When LiCoMnO$_4$ (lithium cobalt manganese oxide) (P4$_3$22) is calculated with r2SCAN, the ΔE$_f$ is -1.93 eV atom⁻¹.

When a (010) slab of GaVO$_4$ (gallium vanadium oxide) (P2/c) is calculated with r2SCAN, the γ$_{surf}$ is 0.71 J m-2.